DFT results

- BaNi3V2O8(OH)2 (space group R-3m): r2SCAN+U (remark: the magnetic order is undecided) magnetic moment 0.33 μB/atom
- Co9Ni (space group No. 166): r2SCAN magnetic moment 1.70 μB/atom
- Zr2AlN (space group No. 164): r2SCAN+rVV10 formation energy -1.12 eV/atom
- Ac2Mg3P4 (space group No. 156): r2SCANh magnetic moment 0.00 μB/atom
- BaReO2N (space group No. 123), spin-unpolarized: r2SCAN density 9.52 g/cm³, cohesive energy 5.75 eV/atom, states at Fermi level 0.38 per eV per atom
- AcBiNi2O6 (space group No. 146): r2SCAN+U density 8.56 g/cm³, energy above competing phases 48 meV/atom
- HgAs2O6 (space group P-31m), (10-12) surface, against: water: HSE06, with the vacuum from r2SCAN ionisation energy by HSE06 8.47 eV, electron affinity by HSE06 5.76 eV
- Al2UO6 (space group P-31m): r2SCAN+U magnetic moment 0.00 μB/atom